DFT results

At the r2SCAN+D3(BJ) level, triclinic C₆F₈O₄ in P1̄, no. 2 (+3% uniaxial strain along [100]) (remark: doubtful) shows a conduction-band effective mass of 6.20 m0.
At the HSE06 level, tetragonal Pb₂MoO₅ in I4mm, no. 107 (remark: doubtful) shows a conduction-band effective mass of 3.03 m0.
At the GAM level, orthorhombic N₂O in Pnma, no. 62 (at 2 GPa) shows a conduction-band effective mass of 1.74 m0.
According to r2SCAN, orthorhombic ordered W₀.₇₅Mo₀.₂₅O₃ in Pmm2, no. 25 (-1% biaxial strain in the (010) plane) (remark: doubtful) has a conduction-band effective mass of 0.27 m0.
At the MN15-L level, monoclinic C₃ClN in P2₁/m, no. 11 shows a conduction-band effective mass of 0.92 m0.
At the HSE06+D3 level, monoclinic O₂IF in Cc, no. 9 (remark: doubtful) shows a conduction-band effective mass of 0.71 m0.
At the LDA level, double perovskite Ba₂YNbO₆ (+0.5% uniaxial strain along [111]) (remark: doubtful) shows a conduction-band effective mass of 0.64 m0.
At the r2SCAN level, C4H6 in C2/m shows a conduction-band effective mass of 0.67 m0.
According to LDA, trigonal HfZr₂S₂Se₄ in P3m1, no. 156 (remark: doubtful: the gap is so narrow that the bands may be inverted) has a conduction-band effective mass of 0.48 m0.
At the r2SCAN level, cubic LiTaOsSn in F4̄3m, no. 216 shows a conduction-band effective mass of 0.42 m0.
According to r2SCAN+rVV10, orthorhombic PbSnS₂ in Amm2, no. 38 (-1% biaxial strain in the (001) plane) has a conduction-band effective mass of 0.21 m0.
At the r2SCAN+D3(BJ) level, triclinic C₃₀H₂₀ in P1̄, no. 2 (at 2 GPa) (remark: doubtful: the cell isn't fully relaxed) shows a conduction-band effective mass of 2.50 m0.
At the r2SCAN+D3(BJ) level, trigonal Cd₂Al₂Se₃Te₂ in P3̄m1, no. 164 shows a conduction-band effective mass of 0.33 m0.
At the PBEsol level, brookite (TiO₂) (+4.5% shear strain between [010] and [001]) shows a conduction-band effective mass of 1.79 m0. Experimentally, unstrained TiO2 (anatase, I41/amd) has an electron mass of 1 m_e (smallest effective mass, slightly oxygen-deficient).
At the rev-vdW-DF2 level, tetragonal BiOBr in P4/nmm, no. 129 shows a conduction-band effective mass of 0.40 m0.
At the PBEsol level, monoclinic C₁₂H₃₀I₄N₂ in C2/m, no. 12 (at 3 GPa) (remark: doubtful: the cell isn't fully relaxed) shows a conduction-band effective mass of 1.29 m0.
At the PBEsol level, monoclinic Sc₆YGaN₈ in C2, no. 5 (remark: doubtful: the gap is so narrow that the bands may be inverted) shows a conduction-band effective mass of 0.21 m0.
At the PBEsol level, Pb2SnMg2Se5 in I4mm shows a conduction-band effective mass of 0.11 m0.
According to r2SCAN, Ga2Al5P7 in R3m has a conduction-band effective mass of 0.35 m0.
At the HSE06 level, rhombohedral Sn₃PtS₇Te in R3m, no. 160 (+3% uniaxial strain along [0001], other dimensions held) (remark: doubtful: two programs disagree under PBEsol) shows a conduction-band effective mass of 0.50 m0.
According to HSE06+D3, orthorhombic PF₃ in Ama2, no. 40 (+1.5% biaxial strain in the (100) plane) has a conduction-band effective mass of 1.79 m0.
According to rSCAN, monoclinic ordered GaP₀.₆As₀.₄ in C2, no. 5 (remark: doubtful) has a conduction-band effective mass of 0.19 m0.
At the HSE06 level, monoclinic BaSCl in C2/m, no. 12 shows a conduction-band effective mass of 0.71 m0.
According to HSE06, trigonal ordered LiTaSe₀.₅S₁.₅ in P3m1, no. 156 has a conduction-band effective mass of 0.44 m0.
At the r2SCAN+D3(BJ) level, orthorhombic C₆H₁₃ClN₂ in Cmc2₁, no. 36 (at 1 GPa) (remark: doubtful: two programs disagree under rVV10) shows a conduction-band effective mass of 1.18 m0.
At the r2SCAN level, orthorhombic WGeO₄ in Pnna, no. 52 (-1% biaxial strain in the (001) plane) shows a conduction-band effective mass of 1.67 m0.
According to r2SCAN, monoclinic TiSi₃O₈ in P2/m, no. 10 (+1.5% biaxial strain in the (001) plane, other dimensions held) (remark: doubtful) has a conduction-band effective mass of 1.20 m0.
According to HSE06, monoclinic GeO₂ in C2/m, no. 12 (+1% uniaxial strain along [001]) has a conduction-band effective mass of 0.49 m0.
According to AM05, triclinic C₃₈H₄₀Cl₆N₆O₂S₂ in P1̄, no. 2 (remark: doubtful) has a conduction-band effective mass of 1.13 m0.
At the HSE06+D3 level, tetragonal NbF₅ in P4/n, no. 85 (at 4.5 GPa) shows a conduction-band effective mass of 2.49 m0.
According to LDA, triclinic C₁₈H₁₂N₂S₂ in P1̄, no. 2 has a conduction-band effective mass of 2.85 m0.
According to PBEsol, hexagonal CsScS₂ in P6₃/mmc, no. 194 has a conduction-band effective mass of 0.52 m0.